Simulation summary

formula	symmetry	system	expt.	method	result
ScTe	#225	-	-	r2SCAN	rigidity modulus 33 GPa; Young's modulus E 84 GPa
GaTa₅Ge₂	#140	-	-	r2SCAN	rigidity modulus 95 GPa; Young's modulus E 248 GPa
AgHg2AlTe4	I-42m	-	-	r²SCAN+rVV10	mass per unit volume 6.70 g/cm3; ΔE vs. competing phases 2 meV/atom; E_coh per atom 2.58 eV atom⁻¹
Ba3V2O7	I4/mmm	-	-	HSE06	calculated minimum vertical gap between the valence and conduction bands 2.28 eV; mass per unit volume 6.23 g/cm3; ΔE vs. competing phases 71 meV/atom
FeSi-type RuSi	-	Rh on the Ru site	-	the study of a defect (r²SCAN, against HSE06's band edges)	mid-gap defect formation energy in the most favourable chemical-potential limit 0.33 eV
TiZr₂C₃	#164	-	-	PBEsol	total magnetic moment per atom 0.00 μB per atom
ZnMnTeO6	P-31c	-	-	r2SCAN	volume per atom 10.7 Å3/atom
BiGdTe₃	#160	-	-	r²SCAN+rVV10	formation energy from the elements -0.93 eV atom⁻¹
Hf₃SiO₈	#5	without spin polarization	-	r²SCAN+rVV10	mass per unit volume 9.13 g/cm3; E_coh per atom 7.61 eV atom⁻¹
luzonite Cu₃AsS₄	-	-	Cu3AsS4 (phase not stated): shear modulus 47.5 GPa (298 K, ultrasound), Young's modulus 132 GPa (298 K)	r2SCAN	rigidity modulus 36 GPa; Young's modulus E 93 GPa
Zr₃Y₄O₁₂ (201̄)	#2	-	-	r2SCAN	surface energy per unit area 1.19 J/m^2
Pd₂K₂Sb	#166	-	-	r2SCAN	formation energy from the elements -0.39 eV atom⁻¹
Mn₈SrBa₁₅I₄₈	#1	-	-	r²SCAN+U+rVV10	K0 21 GPa
ZnCd₂Hg₂Te₅ (100)	#5	-	-	r2SCAN	surface energy per unit area 0.21 J/m^2
VTaO₅	#85	-	-	r2SCAN	formation energy from the elements -2.81 eV atom⁻¹
Al₆Mg₄O₁₃	#217	-	-	r2SCAN	volume per atom 12.4 Å3/atom